Within rev-vdW-DF2, the reaction AlCl₂* + CuCl* → AlCl₃* + Cu* on the Al-terminated θ-CuAl₂(001) surface (remark: this method missed its lab check) is found to have an ETS − EIS, with the reactants adsorbed separately as the initial state of 0.37 eV.

Within HSE06 ΔSCF on r²SCAN geometries, the (Mg(Hf)–C(O)) defect complex in HZO (Pc) (polar orthorhombic phase, Hf and Zr in alternate (001) planes, charge +2, on the O site with 2 Hf at 2.04 to 2.13 Å and 1 Zr at 2.17 Å, atom: Mg with 6 O at 1.91 to 2.28 Å and 1 C at 2.34 Å, part of the defect) (remark: such values missed their lab check, which had only other elements; the frozen core may make Mg's shifts 10 to 20% too large) is found to have a Mg 2p XPS chemical shift vs. Mg on the Hf site (q = -2) of 0.48 eV.

Within HSE06 ΔSCF on r²SCAN+rVV10 geometries, a surface Al atom (bonded to 3 O, and to C of the adsorbate; 0.3 Å above the adsorbate-free surface's top heavy atom) beside reacted CF2 (split into CF (on Al and O) and F (on Al)) on pristine (0001) facet of α-phase Al₂O₃ (coverage 0.73 per nm²) (remark: its lab check passed, but had no case like this; other products may be lower) is found to have a XPS chemical shift of Al 2p3/2 from the substrate component of 0.34 eV.

Within TASK on r²SCAN geometries, InAs (F-43m) with Ge on 3.12% of the As sites (5.6×10²⁰ cm⁻³) (periodic array of neutral dopants, at the undoped r2SCAN+rVV10 lattice, no spin-orbit coupling) (remark: not checked against measurements) is found to have a v_doped/v_undoped (band velocity at the Fermi surface, supercell folding corrected) of 1.01, a fraction of spectral weight remaining in the unfolded band at the Fermi surface (FS) of 84 %, a germanium admixture in the band at the Fermi energy of 8.7 % and a projected weight of the undoped band on the atom to be replaced, at the Fermi surface of 2.3 %.

Within r²SCAN+rVV10, the reaction O-H* + Ru(C6H6)(chd) → O-Ru(C6H6)(chd·H)* (Ru(C6H6)(chd) = (benzene)(1,3-cyclohexadiene)ruthenium) at a full inhibitor layer of bis(dimethylamino)dimethylsilane (bound by SiMe2(NMe2)2 + H* → SiC4H12N* + C2H7N; 0.7 per nm²) on methylated amorphous SiO2 (a model of SiOCH), with 2.8 Si-CH3 and 1.4 OH per nm² (1.45 nm² cell) (remark: not checked against measurements; one patch of a glass that a learned potential made; the slab may have a lower form) is found to have a reaction energy from the separated reactants to the adsorbed products of -0.18 eV.

Within HSE06 (partly with r²SCAN force constants) + T-matrix and Boltzmann transport, the Zn(C) defect in diamond (carbon) (charge -2, no free-carrier scattering, 1e20 defects/cm³) (remark: the same calculation in r2SCAN missed its lab check on dopants that give free carriers; from a small supercell, whose images affect the defect strongly) is found to have an average mass-only phonon-defect scattering rate at 4 THz of 1.0 ns⁻¹, an average mass-only phonon-defect scattering rate at 6 THz of 8.4 ns⁻¹, an average mass-only phonon-defect scattering rate at 8 THz of 62 ns⁻¹, an average mass-only phonon-defect scattering rate at 12 THz of 320 ns⁻¹, an average mass-only phonon-defect scattering rate at 16 THz of 83 ns⁻¹ and an average mass-only phonon-defect scattering rate at 24 THz of 74 ns⁻¹.

the Ruddlesden-Popper phase Ba₂SnO₄ (stress-free, space group I4/mmm, the ideal Ruddlesden-Popper cell's axes a ≤ b, single domain at 0 K and fixed strain) was studied in DFT (PBEsol), where its static dielectric constant ε0 in the a direction equals 22.9, its static dielectric constant along b equals 22.9 and its total (ionic + electronic) dielectric constant in the c direction equals 14.1.

Ge-doped polar orthorhombic ZrO₂ (Pca2₁) with Ge on 6.25% of cation sites ((001) film at +2% biaxial strain, one quasi-random Zr30Ge2O64 cell, uniform polarization reversal with the polar and spacer layers swapping roles) was studied in r²SCAN+rVV10 (remark: not checked against measurements; the path passes a structure below both polar states), where its polarisation switching barrier equals 2.0 meV per formula unit.

The Co(B) defect in cubic boron arsenide (F4̄3m) (net spin 2 μB at charge 0 and 3 μB at charge -1) was studied in DFT (r2SCAN) (remark: this method missed its lab check), where its E(0/-1) - E_VBM equals 0.37 eV and its E_CBM - E(0/-1) equals 1.01 eV.

Within PW6B95-D3(BJ)//ωB97X-D3(BJ), the gas-phase abstraction Ni(acac)2 + CH3 → Ni(CH3C(O)CHC(CH2)O)(acac) + CH4 (acac: acetylacetonate) (remark: the same calculation in ωB97M-V missed its lab check on activation energies; a ground state's spin is unsure) is found to have a ΔH‡(298 K) from separated reactants on the quartet surface of 28.2 kJ/mol.

adsorbed CO on the (110) surface of molybdenum (1.12 nm² cell) was studied in rev-vdW-DF2 (remark: a forced packing, past saturation; lies above a mixture of thinner and denser layers in rev-vdW-DF2), where its E_ads per adsorbate at 15.2 nm⁻² (average, negative = bound) equals -1.40 eV.

the Cl⁻ + TeH dissociation channel of isolated TeHCl⁻ was studied in ωB97M-V//ωB97X-D3(BJ) (remark: not checked against measurements), where its E_diss at 0 K equals 0.58 eV.